Nd-substituted m-phase ZrO2 (P21/c) with a Nd cation fraction of 18.8% and a compensating O-vacancy fraction of 4.69%, stress-free, one quasi-random Zr26Nd6O61 cell / r2SCAN+rVV10 / effective coordination number of Nd: 6.6 / mean bond length of Nd: 2.363 Å / effective coordination number of Zr: 6.3 / mean bond length of Zr: 2.134 Å / effective coordination number of O: 3.2 / mean bond length of O: 2.156 Å